We ran r²SCAN on HSE06 geometries on a Zr_Si-Cu_i pair in alpha-quartz SiO2 (P3221) (charge 0, spin 1/2, about C1 symmetry) (remark: this charge is never the stable one) and found that its net spin on all the Cu atoms is 0.42 electrons, its net spin on all the O atoms is 0.36 electrons, its net spin on all the Si atoms is 0.01 electrons and its net spin on all the Zr atoms is 0.20 electrons.
When a S_O-Cu_i pair in baddeleyite-type HfO2 (charge 0, spin 1/2, on the O site with 3 Hf at a mean 2.08 Å, about C1 symmetry) is calculated with PBEsol on HSE06 geometries (remark: this charge is never the stable one), the net spin on all the Cu atoms is 0.26 electrons, the net spin on all the Hf atoms is 0.35 electrons, the net spin on all the O atoms is 0.38 electrons and the net spin on all the S atoms is 0.01 electrons.
When Sn on Si's site next to interstitial Cu in diamond cubic Si (Fd-3m) (charge 0, spin 1/2, about C2v symmetry) is calculated with r²SCAN on HSE06 geometries (remark: probably depends on the cell's size), the net spin on all the Cu atoms is 0.10 electrons, the net spin on all the Si atoms is 0.89 electrons and the net spin on all the Sn atoms is 0.01 electrons.
We ran r²SCAN on HSE06 geometries on a Cu_Mg center in Mg1 O1 (Fm-3m) (charge +1, spin 1, about Oh symmetry) and found that its net spin on all the Cu atoms is 0.97 electrons, its net spin on all the Mg atoms is 0.01 electrons and its net spin on all the O atoms is 1.02 electrons.